DFT results

Calculations on Bi substituting for Cd in Cs4CdAsP (R3m) (1 in 4) with PBEsol yield a substitutional energy of 0.57 eV.

Calculations on Al substituting for Si in Ge3Si3N8 (R3) (1 in 6) with LDA (remark: doubtful: it includes the strain energy of another functional's geometry) yield a substitutional energy of 0.91 eV.

Calculations on the O_N defect (site 4 of 4) in tin nitride (Sn3N4) (P31c) (1 of 16 replaced) with PBEsol yield a substitutional energy of -2.47 eV.

Calculations on the Cl_S defect (site 2 of 3) in LiTi3S6 (P-3m1) (1 of 18 replaced) with PBE+D3(BJ) yield a substitutional energy of -0.60 eV.

With MACE-MPA-0 (machine-learned potential), we obtain for Zn substituting for Al in Ti2NbRu4Al (R-3m) (1 in 4) a substitutional energy of 1.44 eV.

With PET-MAD-S 1.6 (machine-learned potential), we obtain for vanadium at a substitutional site in body-centered cubic niobium (1 of 32 replaced) a substitutional energy of 0.15 eV.

With PBE, we obtain for the Ta_Hf defect in Al4Hf2C5 (C2/m) (1 of 6 replaced) a substitutional energy of 0.72 eV.

Calculations on the C_N defect in a sheet of boron nitride (BN) (1 of 16 replaced) with MACE-MPA-0+D3(BJ) (machine-learned potential) yield a substitutional energy of 4.50 eV.